DFT results

La2GdAg (I4/mmm, #139); GGA-PBEsol; density of states within about 0.2 eV of the Fermi energy 1.426 states/eV per atom; spin polarization near EF -11.11 %; largest atomic spin magnetic moment 7.073 μB
Zr3S3Se2Te (P3m1, #156), on the lattice of Ti3S3Se2Te; rev-vdW-DF2; density of states within about 0.2 eV of the Fermi energy 0.614 states/eV per atom
BaSrAu2S2Br2 (P4mm, #99); TM; density of states within about 0.2 eV of the Fermi energy 0.424 states/eV per atom
Mn5Os (Amm2, #38); TM; density of states within about 0.2 eV of the Fermi energy 1.222 states/eV per atom
Ce3Ni2B2N3 (I4/mmm); HSE06 hybrid DFT; density of states within about 0.2 eV of the Fermi energy 0.542 states/eV per atom
CaAuAs (I41md); r²SCAN+D3(BJ); density of states within about 0.2 eV of the Fermi energy 0.275 states/eV per atom
Cu5Sn (R32, #155); r2SCAN meta-GGA; density of states within about 0.2 eV of the Fermi energy 0.270 states/eV per atom
LaMg5Ga2 (Immm, #71); TM; density of states within about 0.2 eV of the Fermi energy 0.401 states/eV per atom
Nb4Ru5Cu (C2/m, #12); GGA-PBEsol; density of states within about 0.2 eV of the Fermi energy 0.560 states/eV per atom; Voigt–Reuss–Hill shear modulus 83.12 GPa; VRH Young's modulus 224.2 GPa; isotropic Poisson ratio (VRH) 0.349; longitudinal sound velocity vl (polycrystalline) 5.863 km/s; transverse acoustic velocity vT in polycrystalline form 2.824 km/s
hcp Li (P63/mmc, #194); WC; density of states within about 0.2 eV of the Fermi energy 0.489 states/eV per atom; average vF 7.693 10⁵ m/s
Ta2W3Co4 (P-3m1, #164); PBEsol+SOC; density of states within about 0.2 eV of the Fermi energy 1.236 states/eV per atom; largest atomic spin magnetic moment 1.381 μB; maximum on-site orbital magnetic moment (absolute value) 0.128 μB
WTi2Si2C5 (R3m, #160), at 7.5 GPa; TM; density of states within about 0.2 eV of the Fermi energy 0.322 states/eV per atom
Fe6AlGe (P4/mmm, #123); WC; density of states within about 0.2 eV of the Fermi energy 0.523 states/eV per atom; spin polarization near EF -61.00 %; largest atomic spin magnetic moment 2.325 μB
Zr3SnN (Cmcm, #63), on the lattice of Ti3SnN; r2SCAN meta-GGA; density of states within about 0.2 eV of the Fermi energy 0.434 states/eV per atom; Voigt–Reuss–Hill shear modulus 104.3 GPa; VRH Young's modulus 282.2 GPa; isotropic Poisson ratio (VRH) 0.353; longitudinal sound velocity vl (polycrystalline) 7.128 km/s; transverse acoustic velocity vT in polycrystalline form 3.398 km/s
Rh7Sn (Fm-3m, #225); OFR2; density of states within about 0.2 eV of the Fermi energy 1.013 states/eV per atom
In2AlAs3 (P-3m1, #164); r2SCAN meta-GGA (remark: doubtful); density of states within about 0.2 eV of the Fermi energy 0.445 states/eV per atom
Y5Cu4Al (P4/mmm, #123); GGA-PBEsol; density of states within about 0.2 eV of the Fermi energy 0.601 states/eV per atom; Voigt–Reuss–Hill shear modulus 38.41 GPa; VRH Young's modulus 98.54 GPa; elastic stiffness c11 119.0 GPa; elastic stiffness c12 51.53 GPa; elastic stiffness c13 56.45 GPa
MoCoCu2 (P4/mmm, #123); MS1; density of states within about 0.2 eV of the Fermi energy 0.937 states/eV per atom; average vF 2.753 10⁵ m/s; spin polarization near EF 17.79 %; largest atomic spin magnetic moment 1.476 μB
Co2O (P-31m); GGA-PBEsol; density of states within about 0.2 eV of the Fermi energy 1.028 states/eV per atom; spin polarization near EF -83.99 %; largest atomic spin magnetic moment 1.960 μB
Cr3Fe2Co2 (Cm); GGA-PBEsol; density of states within about 0.2 eV of the Fermi energy 1.191 states/eV per atom; spin polarization near EF -11.69 %; largest atomic spin magnetic moment 2.144 μB
Ni3AgIn2Bi (Cm, #8); optPBE-vdW; density of states within about 0.2 eV of the Fermi energy 0.594 states/eV per atom
Ba2CaAu (Pmmn, #59); r2SCAN meta-GGA; density of states within about 0.2 eV of the Fermi energy 1.159 states/eV per atom
GeSiC (Ima2), at 9 GPa; SOGGA; density of states within about 0.2 eV of the Fermi energy 0.305 states/eV per atom
Ge2SiC2 (C2/m, #12); GGA-PBEsol; density of states within about 0.2 eV of the Fermi energy 0.233 states/eV per atom